DFT results

PBE predicts that IrRe(101) surface (Pmma) has an E_vac − E_F of 4.75 eV. r2SCAN gives a hydrogen interstitial defect (H_i) in AlBeNi3Si (Cmcm) an E_b of one added H atom of -0.97 eV, a volume change on inserting one H atom of 3.4 Å^3 and a ΔM_tot of the cell on adding one H atom of 0.00 μ_B. r2SCAN gives NbCuF6 (P-31c) a ΔH_f of -2.82 eV per atom. r2SCAN gives In2Te3 (Cc) a total magnetic moment per atom of 0.00 Bohr magnetons per atom. r2SCAN+rVV10 gives YbCs2I2Br2 (I4/mmm) a ΔH_f of -1.90 eV per atom. r2SCAN+rVV10 predicts that Ir2BaGe2 (P21/c) has a ΔH_f of -0.68 eV per atom. vdW-DF-cx gives In2MgO2Cl4 (C2/m) a ΔH_f of -1.69 eV per atom. r2SCAN predicts that InZnLiO3 (Imm2) has a total magnetic moment per atom of 0.00 Bohr magnetons per atom. r2SCAN+rVV10 predicts that PtSrBa2 (P3m1) has a crystal density of 4.95 g/cm³, an E_compound − E_competing phases of 39 meV/atom, a cohesive energy of the solid of 3.59 eV per atom and a Fermi-level density of states of 0.62 per eV per atom. r2SCAN gives Cu2NiDy2Si5 (P4mm) a ΔH_f of -0.58 eV per atom. r2SCAN gives GeSi:Ga,Sb (10% Si, N_Ga = 10^20.3 cm⁻³, N_Sb = 10^19.8 cm⁻³, T_growth = 900 °C) a base-10 logarithm of the hole concentration per cm³ of 20.13, an E_A − E_V of 0.0116 eV and a solid solubility as log10(atoms/cm³) of 20.95. HSE (33% exact exchange) with PBEsol spin-orbit shift predicts that CuI–33% CuBr solid solution with 10^16.5 cm⁻³ Li doping, grown at 350 °C (anion share 1) has an E_A − E_V of 0.179 eV. r2SCAN+D4 predicts that AuOF (P212121) has a total magnetic moment per atom of 0.00 Bohr magnetons per atom. HSE06, with the vacuum from r2SCAN+rVV10 predicts that the (001) surface of AsOCl (P4/nmm) has an IP (HSE06, most stable facet) of 8.33 eV and an E_vac − E_C (HSE06) of 5.69 eV. PBE predicts that Li2BN2 (I4/mmm) has a mean atomic volume of 12.5 Å³ per atom. r2SCAN gives ZnLi2H4 (Fd-3m) a mean atomic volume of 8.6 Å³ per atom.